Computed values

[optB88-vdW//rev-vdW-DF2] reaction Mo(N(CH3)2)4(g) + 3 Zn(C2H5)2(g) → Mo(s) + 3 Zn(g) + HN(CH3)2(g) + 15/2 C2H4(g) + 3 HCN(g) + 7 H2(g) (remark: this method missed its lab check, putting depositions too far uphill): reaction energy without zero-point or thermal corrections = 11.74 eV, Gibbs free energy change at 200 °C for gaseous reactants and products each at 1 bar = -1.37 eV, Gibbs free energy change at 300 °C for gaseous reactants and products each at 1 bar = -3.69 eV, Gibbs free energy change at 400 °C for gaseous reactants and products each at 1 bar = -6.01 eV
[RPBE//rev-vdW-DF2] the reaction Rh(acac)(CO)2(g) → Rh(s) + 3/2 C2H2(g) + 4 CO(g) + 2 H2(g), acac: acetylacetonate (remark: this method missed its lab check, putting depositions too far uphill): reaction energy without zero-point or thermal corrections = 7.28 eV, Gibbs free energy change at 200 °C for gaseous reactants and products each at 1 bar = 1.98 eV, Gibbs free energy change at 300 °C for gaseous reactants and products each at 1 bar = 1.04 eV, Gibbs free energy change at 400 °C for gaseous reactants and products each at 1 bar = 0.11 eV
[r2SCAN+rVV10//rev-vdW-DF2] reaction Ru(Me-amd)2(CO)2(g) + 4 HCOOH(g) → Ru(s) + 4 HCN(g) + 10 CO(g) + 11 H2(g), Me-amd: N,N'-dimethylacetamidinate (remark: this method missed its lab check, putting depositions too far uphill): reaction energy without zero-point or thermal corrections = 21.11 eV, Gibbs free energy change at 200 °C for gaseous reactants and products each at 1 bar = 4.83 eV, Gibbs free energy change at 300 °C for gaseous reactants and products each at 1 bar = 2.09 eV, Gibbs free energy change at 400 °C for gaseous reactants and products each at 1 bar = -0.67 eV
[RPBE//rev-vdW-DF2] reaction Ir(Me-amd)(CO)2(g) + 1/2 O3(g) → Ir(s) + CH3NC(CH3)NCH2(g) + 2 CO(g) + 1/2 O2(g) + 1/2 H2O(g), Me-amd: N,N'-dimethylacetamidinate (remark: this method missed its lab check, putting depositions too far uphill): reaction energy without zero-point or thermal corrections = 0.61 eV, Gibbs free energy change at 200 °C for gaseous reactants and products each at 1 bar = -1.27 eV, Gibbs free energy change at 300 °C for gaseous reactants and products each at 1 bar = -1.62 eV, Gibbs free energy change at 400 °C for gaseous reactants and products each at 1 bar = -1.97 eV
[rev-vdW-DF2] reaction 12/7 Ni2Si(s) + Ni(CH2CHCH2)Cp(g) → 1/7 Ni31Si12(s) + 11/2 C(s) + 5/2 CH4(g) (remark: this method missed its lab check, putting depositions too far uphill): reaction energy without zero-point or thermal corrections = -4.57 eV, Gibbs free energy change at 200 °C for gaseous reactants and products each at 1 bar = -5.32 eV, Gibbs free energy change at 300 °C for gaseous reactants and products each at 1 bar = -5.46 eV, Gibbs free energy change at 400 °C for gaseous reactants and products each at 1 bar = -5.59 eV
[rev-vdW-DF2] the reaction Ru(acac)2(CO)2(g) + 3/2 [Al(N(CH3)2)3]2(g) → RuAl(s) + 2 Al(N(CH3)2)2(acac)(g) + 5 CH3NCH2(g) + 2 CO(g) + 5/2 H2(g), acac: acetylacetonate (remark: this method missed its lab check, putting depositions too far uphill): reaction energy without zero-point or thermal corrections = 6.90 eV, Gibbs free energy change at 200 °C for gaseous reactants and products each at 1 bar = -1.09 eV, Gibbs free energy change at 300 °C for gaseous reactants and products each at 1 bar = -2.52 eV, Gibbs free energy change at 400 °C for gaseous reactants and products each at 1 bar = -3.95 eV
[rev-vdW-DF2] the reaction Cu(hfac)(vtms)(g) + 3/2 [AlCl3]2(g) + 7/2 H2(g) → CuAl2(s) + Al(hfac)Cl2(g) + vtms(g) + 7 HCl(g), hfac: hexafluoroacetylacetonate, vtms: vinyltrimethylsilane, SiC5H12 (remark: this method missed its lab check, putting depositions too far uphill): reaction energy without zero-point or thermal corrections = 6.42 eV, Gibbs free energy change at 200 °C for gaseous reactants and products each at 1 bar = 4.12 eV, Gibbs free energy change at 300 °C for gaseous reactants and products each at 1 bar = 3.65 eV, Gibbs free energy change at 400 °C for gaseous reactants and products each at 1 bar = 3.20 eV
[rev-vdW-DF2] reaction Ru(Me-amd)2(CO)2(g) + 6 Al(CH3CH(CH2)CH3)3(g) → RuAl6(s) + 6 CH3CH(CH3)CH3(g) + 25/2 CH3C(CH2)CH3(g) + 2 CH3CHNCH3(g) + 2 CO(g) + 2 NH3(g), Me-amd: N,N'-dimethylacetamidinate (remark: this method missed its lab check, putting depositions too far uphill): reaction energy without zero-point or thermal corrections = 2.76 eV, Gibbs free energy change at 200 °C for gaseous reactants and products each at 1 bar = -10.85 eV, Gibbs free energy change at 300 °C for gaseous reactants and products each at 1 bar = -13.49 eV, Gibbs free energy change at 400 °C for gaseous reactants and products each at 1 bar = -16.09 eV
[RPBE//rev-vdW-DF2] reaction Ti(N(CH3)2)4(g) + 4 SiHCl3(g) → TiSi2(s) + 2 SiCl4(g) + 4 CH3NCH2(g) + 2 H2(g) + 4 HCl(g) (remark: this method missed its lab check, putting depositions too far uphill): reaction energy without zero-point or thermal corrections = 7.04 eV, Gibbs free energy change at 200 °C for gaseous reactants and products each at 1 bar = 1.92 eV, Gibbs free energy change at 300 °C for gaseous reactants and products each at 1 bar = 1.00 eV, Gibbs free energy change at 400 °C for gaseous reactants and products each at 1 bar = 0.08 eV
[r2SCAN+rVV10//rev-vdW-DF2] reaction Ni(CH2CHCH2)Cp(g) + 2 SiH4(g) → NiSi2(s) + 4 C2H2(g) + 5 H2(g) (remark: this method missed its lab check, putting depositions too far uphill): reaction energy without zero-point or thermal corrections = 7.30 eV, Gibbs free energy change at 200 °C for gaseous reactants and products each at 1 bar = 2.77 eV, Gibbs free energy change at 300 °C for gaseous reactants and products each at 1 bar = 1.95 eV, Gibbs free energy change at 400 °C for gaseous reactants and products each at 1 bar = 1.12 eV
[optB88-vdW//rev-vdW-DF2] the reaction Ni(tmeda)Cl2(g) + 4 SiH3Cl(g) → NiSi(s) + tmeda(g) + 3 SiCl2(g) + 6 H2(g), tmeda: tetramethylethylenediamine (remark: this method missed its lab check, putting depositions too far uphill): reaction energy without zero-point or thermal corrections = 2.19 eV, Gibbs free energy change at 200 °C for gaseous reactants and products each at 1 bar = -1.40 eV, Gibbs free energy change at 300 °C for gaseous reactants and products each at 1 bar = -2.05 eV, Gibbs free energy change at 400 °C for gaseous reactants and products each at 1 bar = -2.71 eV
[optB88-vdW//rev-vdW-DF2] reaction 2 MoOCl4(g) + 7/6 Si3H8(g) → MoSi2(s) + MoO2Cl2(g) + 3/2 SiCl4(g) + 14/3 H2(g) (remark: this method missed its lab check, putting depositions too far uphill): reaction energy without zero-point or thermal corrections = -5.02 eV, Gibbs free energy change at 200 °C for gaseous reactants and products each at 1 bar = -6.99 eV, Gibbs free energy change at 300 °C for gaseous reactants and products each at 1 bar = -7.36 eV, Gibbs free energy change at 400 °C for gaseous reactants and products each at 1 bar = -7.72 eV
[optB88-vdW//rev-vdW-DF2] reaction Pt(CH3)2(CO)2(g) + SiH3N(CH3)2(g) → PtSi(s) + CH3NCH2(g) + 2 CO(g) + 2 H2(g) + 2 CH3(g) (remark: this method missed its lab check, putting depositions too far uphill): reaction energy without zero-point or thermal corrections = 4.13 eV, Gibbs free energy change at 200 °C for gaseous reactants and products each at 1 bar = 0.45 eV, Gibbs free energy change at 300 °C for gaseous reactants and products each at 1 bar = -0.20 eV, Gibbs free energy change at 400 °C for gaseous reactants and products each at 1 bar = -0.85 eV